{"formula": "densified SiO2 glass", "case": "one Cl2 molecule, transition state at a single cell's bottleneck: centre to nearest atom of the empty glass 1.83 Å, ring composition 9 Si and 9 O, shortest guest–glass separation Cl···O 2.48 Å", "xc": "r²SCAN+rVV10", "remark": "the glass is a bond-switching model; for the intact gas, which may also react with the glass", "highest harmonic vibrational wavenumber of the guest in the rigid glass [cm⁻¹]": 520, "guest harm. vib. freq. (2nd highest, glass fixed) [cm⁻¹]": 300, "harmonic vibrational frequency of the guest's 3rd highest mode with the glass atoms frozen [cm⁻¹]": 260, "4th highest harmonic frequency of the guest (host atoms fixed) [cm⁻¹]": 200, "5th highest harmonic frequency of the guest (host atoms fixed) [cm⁻¹]": 190}